Crystal & Case & Theory & Remark & Result \\
\hline
BAs (F-43m) with Cd on 3.12% of the B sites (1.1×10²¹ cm⁻³) & periodic array of neutral dopants, at the undoped r2SCAN lattice, no spin-orbit coupling & HSE06 on r2SCAN geometries & not checked against measurements; its carriers are neither clearly free nor bound; the valence band edge is ill-defined & calculated in-gap impurity band centroid above the valence band edge 0.08 eV; calculated energy of the in-gap impurity band bottom with respect to the valence band edge -0.22 eV; calculated highest energy of the in-gap dopant band relative to the VB edge 0.40 eV; in-gap impurity band (IB) occupancy 75 %; fraction of the in-gap impurity band localized on Cd 12 %; weight of the in-gap impurity band on the neighbors of Cd 26 % \\
Ru(0001), with a quarter layer of O in hcp hollows (2×2) & reaction TiCl4 → TiCl3* + Cl* (dissociative adsorption), 1.01 nm² cell & r2SCAN+rVV10 & not checked against measurements; the product has a lower form & reaction energy with the separated reactants as the zero of energy, to the product -2.67 eV \\
wurtzite-phase Zn$_{0.67}$Mg$_{0.33}$O in which selenium occupies 4.17% of the anion positions & zero external stress, single Zn$_{32}$Mg$_{16}$O$_{46}$Se$_{2}$ SQS cell, concerted ferroelectric switching via layered hexagonal geometry & DFT (PBEsol) & the same calculation in r2SCAN+rVV10 missed its lab check; real films switch at far lower fields & intrinsic coercive field from the maximum slope of the switching path, forward 12.6 MV/cm; intrinsic coercive field for backward switching, from the steepest slope of the energy path 11.6 MV/cm \\
an O vacancy with added H near the interface of amorphous HfO2 on monolayer WS2 & 1.1 Å into the amorphous HfO2 from interface 1 & r2SCAN+rVV10 & one site in one model; one charge is only metastable; the passivant doesn't stay bonded at the defect; includes a wider rearrangement of the stack; the same calculation in HSE06 missed its lab check & defect level (+3/+2) above the valence band edge of monolayer WS$_{2}$ 3.35 eV \\